First-principles data

| Crystal | Symmetry | Case | Method | Remark | Total spin moment m_s of the cell [Bohr magnetons] | Maximum site-projected spin moment [Bohr magnetons] |
|---|---|---|---|---|---|---|
| orthorhombic indium niobate | Pnc2 | point defect Zn_In, 1 in 4 | WC | - | 0.996 | 0.175 |
| triclinic Pb4AsI5 | P-1 | neutral point defect Pb_I (site 1 of 3), 30-atom cell | PBEsol | doubtful: the moment doesn't fit the electron count, so bands are partly filled on this k-mesh | 0.791 | 0.269 |
| rhombohedral RbLaTl2I6 | R3 | point defect Pb_Tl (site 1 of 2), 1 in 6 | r2SCAN | - | 1 | 0.363 |
| cubic FrMnF3 | Pm-3m | point defect Cr_Mn, 1 in 6 | r²SCAN+rVV10 | - | 1 | 4.404 |